Simulation summary

Task: estimate the BEEF-vdW result for Hf6MnVN2 (Amm2) (remark: doubtful: it includes the strain energy of another functional's geometry).
Answer: mixing energy relative to Hf3MnN and Hf3VN in the Cmcm structure 19.76 meV/atom